At the HSE06 level, amorphous In₂O₃ containing an O_i defect (at a site where it rests at charge 0 as a peroxide ion, with O bonded to In at 2.17 Å, In at 2.46 Å, In at 2.46 Å, and O bonded to In at 2.12 Å, In at 2.22 Å) (remark: a learned potential made the glass; not checked against measurements, and a related check on crystals missed; one site in one model; includes a lasting rearrangement of the glass) shows a transition level ε(0/-2) measured from the VBM of 1.69 eV. At the a collision-limit estimate on ωB97M-V//PBE0-D3(BJ) level, the gas-phase reaction TaCl4(SH) → TaCl4 + SH (remark: not checked against measurements) shows a log10 of an upper bound on the high-pressure rate constant in s⁻¹ at 200 °C of -11.2, a log10 of an upper bound on the high-pressure rate constant in s⁻¹ at 300 °C of -6.1 and a log10 of an upper bound on the high-pressure rate constant in s⁻¹ at 400 °C of -2.6. According to DD-r2SCAN, an Oᵢ center in monoclinic HfO₂ (No. 14) (net spin 0 μB at charge 0 and 1 μB at charge -1) (remark: a lower electronic state was found; one charge is never the lowest (negative U); one vibration describes it poorly; from an extrapolated curve; such values missed their lab check) has an electron–phonon coupling strength (Huang–Rhys factor) in charge state -1, from the geometry of charge state 0 of 140. At the rev-vdW-DF2 level, the elementary step IrH(PF₃)₄* + H* → Ir(PF₃)₄* + H₂* on Al/Ir-terminated IrAl(110) (remark: this method missed its lab check; only an estimate, as no saddle converged) shows a ΔE‡ from the separately adsorbed reactants of 2.16 eV. At the LC-ωPBE-D3(BJ)/SMD//B3LYP-D4 level, the rupture of the Si–N linkage of Si(OH)₃-NH₂, a molecular model of silicon nitride, by F⁻ together with NH₄⁺ in aqueous medium (3 further explicit waters, etchant at 1 mol/L, its parts already together, an alternative to the lowest path found, associative path) (remark: this method missed its lab check; ωB97M-V's Si-N barriers are far below those from measured etch rates) shows a Gibbs free energy barrier at 25 °C (largest rise from the reactants or any preceding minimum) of 44.5 kJ mol⁻¹. According to harmonic transition-state theory on optB88-vdW//rev-vdW-DF2, the reaction WHCl4* + H* → WCl4* + H2* on W(110) (remark: the same calculation in rev-vdW-DF2 missed its lab check on barriers; only an estimate, as no saddle converged) has a lg(k_f/s⁻¹) at 200 °C, site-normalised, unit coverages of 0.2, a lg(k_f/s⁻¹) at 300 °C, site-normalised, unit coverages of 2.7, a lg(k_f/s⁻¹) at 400 °C, site-normalised, unit coverages of 4.5 and a base-10 logarithm of the per-site reverse rate constant in s⁻¹ at 300 °C and unit coverages of 8.5. At the transition-state theory with Eckart tunneling on ωB97M-V//ωB97X-D3(BJ) level, the gas-phase reaction HF + Si(NH2)4 → NH3 + SiF(NH2)3 (second reactant: a molecular model of an amino group; surface modeled: silicon nitride) (remark: not checked against measurements; part of the path wasn't followed, so the barrier may be higher; overstated, as the saddle lies below the reactants) shows a log10 of the per-collision reaction probability at 100 °C in the high-pressure limit of -4.5, a log10 of the per-collision reaction probability at 200 °C in the high-pressure limit of -4.4, a log10 of the per-collision reaction probability at 300 °C in the high-pressure limit of -4.4 and a log10 of the per-collision reaction probability at 400 °C in the high-pressure limit of -4.3. According to ωB97M-V//PBE0-D3(BJ), the gas-phase reaction InH2(NiPr2) → InH3 + iPrN=CMe2 (remark: not checked against measurements) has a reaction enthalpy at 298 K of 82.9 kJ mol⁻¹, a ΔG_r at 298 K and 1 bar of 32 kJ mol⁻¹, a ΔG_r at 500 K and 1 bar of -2 kJ mol⁻¹ and a ΔG_r at 700 K and 1 bar of -36 kJ mol⁻¹. According to r2SCAN+rVV10, single Mn atom on freestanding 1T-TiS₂ monolayer with one S vacancy in the top S layer (where it lands from above) (remark: this method missed its lab check) has a vertical displacement from the sheet midplane, upward positive of 2.34 Å. At the r2SCAN level, Bi on W's site in amorphous WN (mean over sites) (remark: a learned potential made the glass) shows a Bader charge on the Bi atom of 0.99 e, a Bi Bader volume of 18.1 Å^3, a magnetic moment of Bi of 0.0 Bohr magnetons and a first-neighbour distance of the Bi atom of 2.24 Å. According to transition-state theory on HSE06-D3(BJ)//r2SCAN+rVV10, the reaction iPrOH → OiPr* + H* (by O-H scission; iPrOH = isopropanol) on amorphous Al2O3 with 7.2 OH per nm² (1.11 nm² cell, gas at 10 Pa) (remark: r2SCAN+rVV10 missed its lab check on sticking probabilities; one patch of a glass that a learned potential made; the slab has a lower form; with estimated vibrations) has a log10 of the surface reaction rate constant relative to the adsorbed state, k in s⁻¹, T = 250 °C of 7.8. At the optB88-vdW//rev-vdW-DF2 level, the surface reaction CoI* → Co* + I* on the Al/Co-terminated CoAl(110) surface (remark: the same calculation in rev-vdW-DF2 missed its lab check; the program warned about an electronic state; no saddle, as the path falls straight to the products) shows an energy barrier of the proposed pathway from the adsorbed reactant of 0.12 eV. At the DD-PBE0 on HSE06 geometries level, F_C–B_C in 4H-SiC (4H polytype, charge +1, spin 1/2, on the quasi-cubic site of C and the quasi-cubic site of C, about C1 symmetry, nucleus: F with 2 Si at 1.84 to 1.86 Å, part of the defect, 2.54 Å from the atom with the most spin) (remark: this charge is never the stable one) shows a Fermi contact hyperfine constant for ¹⁹F of 1507 MHz, an anisotropic ¹⁹F hyperfine constant b (A∥ = a + 2b) of 55.7 MHz and a Voronoi spin population of the atom of 0.113 electrons. According to rev-vdW-DF2, an adlayer of tmeda on Al/Ni-terminated NiAl(110) (1.64 nm² cell, tmeda: tetramethylethylenediamine) (remark: not checked against measurements) has a coverage-averaged adsorption energy at 0.6/nm², per adsorbate, negative when stable of -1.54 eV, a coverage-averaged adsorption energy at 1.2/nm², per adsorbate, negative when stable of -1.38 eV, a coverage-averaged adsorption energy at 1.8/nm², per adsorbate, negative when stable of -1.12 eV and a coverage-averaged adsorption energy at 2.4/nm², per adsorbate, negative when stable of -1.01 eV. According to PBEsol, a Nb_Ti center in C54 TiSi₂ (No. 70) (remark: not checked against measurements) has a lowest eigenvalue of the elastic dipole tensor (positive for lattice expansion) of 1.3 eV, a median of the three elastic dipole tensor eigenvalues (positive when the crystal tends to expand) of 1.5 eV and a largest principal value of the elastic dipole tensor (positive for lattice expansion) of 2.0 eV. According to r2SCAN+rVV10, the reaction B-N + NH3 → B-NH2 + H-N of one molecule with one B-N bond in amorphous SiBCN containing 8 atomic percent hydrogen (modeled as Si₂₈B₂₄N₅₄C₈H₁₀) (at one 1.44 Å bond picked as typical, with the attacked B bonded to 2 N and 1 C, and the leaving N to 2 B and 1 Si at angles of 98° and 129° to the bond) (remark: this method missed its lab check on reaction energies; the glass is a bond-switching model; this glass's gap and easiest reactions may be those of defects; the attacked bond doesn't fully break) has a ΔG_r (T = 25 °C, p_i = 1 bar for every gas) of 0.24 eV, a ΔG_r (T = 400 °C, p_i = 1 bar for every gas) of 0.90 eV and a ΔG_r (T = 900 °C, p_i = 1 bar for every gas) of 1.75 eV.